DFT results

According to HSE06 + spin-orbit coupling, hole-type charge carriers in tetragonal GaInAg<sub>2</sub>Se<sub>4</sub> in I-4 has a S at carrier concentration 1e+18 cm⁻³ and T = 900 K of 674 μV K⁻¹, a S at carrier concentration 1e+19 cm⁻³ and T = 900 K of 481 μV K⁻¹, a S at carrier concentration 1e+20 cm⁻³ and T = 900 K of 291 μV K⁻¹ and a S at carrier concentration 1e+21 cm⁻³ and T = 900 K of 136 μV K⁻¹.